Relaxed structures from a DFT study of the gas-phase ligand exchange TaHF4 + SiH4 → TaH2F3 + SiH3F

They can include metastable forms and fragments. Learned potentials proposed many of the starting structures.

The products' complex (4 F, 5 H, 1 Si and 1 Ta atoms, singlet), relaxed in ωB97X-D3(BJ):
11
pbc="F F F"
Ta -1.522 -0.261 0.34
F 0.354 0.7 -0.809
F -1.42 -1.602 -0.969
F -2.993 -0.979 1.212
F -1.287 1.165 1.538
H -1.972 0.89 -0.906
Si 1.896 0.298 -0.393
H 2.1 0.685 1.015
H 0.044 -0.856 0.915
H 2.069 -1.146 -0.637
H 2.731 1.108 -1.306
